DFT results

r2SCAN+rVV10 run on barium rhodium germanide BaRh2Ge2 (I4/mmm, No. 139) finished: average volume per atom = 21 Å³/atom